A surface Ru atom (bonded to 9 Ru, and to Hf of the adsorbate; level with the adsorbate-free surface's top heavy atom) beside intact adsorbed HfF4 on pristine Ru(0001) (coverage 0.99 per nm²) was studied in r2SCAN+rVV10, where its shortest bond length Ru-Ru equals 2.55 Å, its longest bond length Ru-Ru equals 2.84 Å and its bond length Ru-Hf (to the adsorbate) equals 2.64 Å.